Calculated properties

When a neutral Sr antisite on the Ba site in Ca4Sr2Ba [#156] (calculated in a cell of 28 atoms) is calculated with r2SCAN, the N(E) within ~0.4 eV of EF is 1.278 states/eV per atom.
When a neutral Fe monovacancy (site 1 of 3) in Fe9Hf2Sc [#166] (calculated in a cell of 36 atoms) is calculated with r2SCAN+rVV10, the N(E) within ~0.4 eV of EF is 0.598 states/eV per atom, the near-EF spin polarization is -35.25 %, the total spin moment per cell is 52.86 Bohr magnetons and the largest local magnetic moment (spin contribution) is 2.753 Bohr magnetons.
When GeSiC [P1] is calculated with r2SCAN (remark: doubtful), the N(E) within ~0.4 eV of EF is 0.119 states/eV per atom.
When Nb2Ru7Al5 [P2/m] is calculated with mBEEF (remark: doubtful: the average over energy may be far from the value at the Fermi level itself, and can even change the other way), the N(E) within ~0.4 eV of EF is 0.452 states/eV per atom.
We ran HSE12+SOC on Hg substituting for Al (4-fold site) in ScNiAl4 [P21/m] (1 in 16) and found that its N(E) within ~0.4 eV of EF is 0.241 states/eV per atom.
When a Ta atom occupying a Zr lattice site in Pt2ZrSe4Te2 [#156] (1 in every 4 substituted) is calculated with r2SCAN+D3(BJ)-ATM, the N(E) within ~0.4 eV of EF is 0.268 states/eV per atom.
When ordered Zr3In0.25Al0.75 [#123] is calculated with SOGGA, the N(E) within ~0.4 eV of EF is 0.919 states/eV per atom.
When L12 TiPd3 [Pm-3m] is calculated with LDA (remark: doubtful: the average over energy may be far from the value at the Fermi level itself, and can even change the other way), the N(E) within ~0.4 eV of EF is 0.919 states/eV per atom.
When a neutral Ta monovacancy in Al4TaHf [#216] (calculated in a cell of 24 atoms) is calculated with r2SCAN, the N(E) within ~0.4 eV of EF is 0.490 states/eV per atom.
We ran r2SCAN on a neutral F monovacancy (3-fold site) in HgRbCsF6 [#156] (calculated in a cell of 27 atoms) (remark: doubtful: the cells may differ in a second way, such as a distortion that only some of them made, so their differences needn't come from the stated change) and found that its N(E) within ~0.4 eV of EF is 0.540 states/eV per atom.
When Ta2Zr3C5 [#12] is calculated with HSE06, the N(E) within ~0.4 eV of EF is 0.208 states/eV per atom.
When an As atom occupying a P lattice site in Pa3P4 [#220] (1 in every 16 substituted) is calculated with PBEsol, the N(E) within ~0.4 eV of EF is 1.310 states/eV per atom.
When a neutral In monovacancy in Sn2In2AuSb [#166] (calculated in a cell of 24 atoms) is calculated with HSE06 (remark: doubtful), the N(E) within ~0.4 eV of EF is 0.416 states/eV per atom.
When a Mo atom occupying a Ti lattice site (site 1 of 3) in Ti3HfC2N2 [#99] (1 in every 12 substituted) is calculated with rev-vdW-DF2, the N(E) within ~0.4 eV of EF is 0.327 states/eV per atom.
When GaCr2C MAX phase is calculated with PBEsol, the N(E) within ~0.4 eV of EF is 0.898 states/eV per atom.
We ran HSEsol on a neutral Fe monovacancy in CoFeSi [#189] (calculated in a cell of 27 atoms) and found that its N(E) within ~0.4 eV of EF is 0.240 states/eV per atom, its near-EF spin polarization is -8.44 %, its total spin moment per cell is 29.03 Bohr magnetons and its largest local magnetic moment (spin contribution) is 3.072 Bohr magnetons.